DFT results

Task: estimate the DFT-PBEsol result for MgCd2SeTe2 (No. 156).
Answer: cell parameter a 4.474 angstrom, lattice parameter c 10.92 angstrom, crystal density 5.115 g/cm3, mean NN distance 2.715 angstrom, minimum distance from Se to its nearest neighbors 2.648 angstrom and largest Se–ligand distance in the first coordination shell 2.657 angstrom

Task: estimate the PBE+D3(BJ) result for Sn2SSeTe2 (No. 156).
Answer: crystal density 6.192 g/cm3, mean NN distance 2.804 angstrom, cell parameter a 3.915 angstrom and lattice parameter c 24.40 angstrom